First-principles data

Task: estimate the transition-state theory on rev-vdW-DF2//r2SCAN+rVV10 result for the reaction HfCp(OMe)3 → Hf(OMe)3* + C5H5* (HfCp(OMe)3 = (cyclopentadienyl)trimethoxohafnium) on bare cobalt(0001) (supercell area 0.84 nm², p_gas = 10 Pa) (remark: this method missed its lab check on sticking probabilities; crowded by its periodic images; the product can fall back, so it assumes a further step that takes 1 s; the saddle covers only part of the step; the saddle may be that of another motion; with estimated vibrations).
Answer: log10 of the site-normalised net rate (s⁻¹) at 150 °C, parallel reactions not considered 4.1, log10 of the site-normalised net rate (s⁻¹) at 250 °C, parallel reactions not considered 3.8, log10 of the site-normalised net rate (s⁻¹) at 350 °C, parallel reactions not considered 1.7 and log10 of the site-normalised net rate (s⁻¹) at 450 °C, parallel reactions not considered -0.9

Task: estimate the transition-state theory on r2SCAN+rVV10 result for the reaction O-H* + Hf(NMe2)4 → O-Hf(NMe2)3* + HNMe2 (Hf(NMe2)4 = tetrakis(dimethylamido)hafnium) at a full inhibitor layer of ethanol (bound by EtOH + OH* → C2H5O* + H2O; 4.7 per nm²), less one molecule per cell, on amorphous Ta2O5 with 4.7×10¹⁴ OH/cm² (supercell area 1.27 nm², p_gas = 10 Pa) (remark: not checked against measurements; an upper limit; one patch of a glass that a learned potential made; the slab has a lower form; with estimated vibrations).
Answer: log10 of the site-normalised net rate (s⁻¹) at 150 °C, parallel reactions not considered 4.1, log10 of the site-normalised net rate (s⁻¹) at 250 °C, parallel reactions not considered 4.1 and log10 of the site-normalised net rate (s⁻¹) at 350 °C, parallel reactions not considered 4.0